Simulation summary

Formula & Case & Functional & Remark & Segregation energy from the film's middle (negative if favorable) [eV per Sc] \\
\hline
m-HfO$_{2}$ ($\bar{1}$11) slab in vacuum (P21/c, 6 cation layers) & unpassivated, 44 Å² cell containing 2 Sc_Hf and 1 oxygen vacancy, dopants in the first cation layer at the surface & r2SCAN+rVV10 & this method missed its lab check & -0.808 \\